Calculated properties

With HSE06+D3, we obtain for (C2SF7)(AsF6) (P21/c) a calculated band gap of 6.46 eV.
Calculations on CuMg3O4 (I4/mcm) with DFT (r2SCAN) yield a largest atomic moment of 0.55 μB, a magnetisation of 0.00 T and a lead of parallel spins over the best other order of -64 meV per magnetic atom.
Calculations on tetragonal ordered Zr0.2Ti0.8C (I4/m, tetragonal) (spin-paired calculation) with DFT (r2SCAN) yield a calculated band gap of 0.00 eV.
Calculations on Fe2GeO5 (P-1) with HSE06, on the structure from r2SCAN+U yield an electronic permittivity of 4.49.